Calculated properties

GGA-PBEsol predicts that Hf1 In1 Li1 Pt1 (F-43m) (remark: without LO-TO splitting) has a highest optical phonon frequency at Γ of 377 1/cm.